Calculated properties

compound & system & theory & remark & lower bound of the atomic layer deposition temperature window, scanned over 50–400 °C [°C] \\
\hline
Rh thermal ALD on Rh(211) with an (EtCp)Rh(cod)–O$_{3}$–H$_{2}$ pulsing sequence & doses: 10 Pa for 2 s then 100 Pa for 10 s then 100 Pa for 10 s, with 5 s purges, cod: 1,5-cyclooctadiene & a mean-field microkinetic model on r2SCAN+rVV10//rev-vdW-DF2 (worse than guessing on published processes) & this model missed its lab check; every site acts as a step edge in the model; the precursor already loosens a ligand as it lands; the model has no sink for the precursor's carbon, so any that stays limits growth; saturation is unsure, as dense layers rebuild the surface; the slab's lower magnetic state isn't used; near this end, the cycles swing, perhaps falsely, and their mean is taken & 200 \\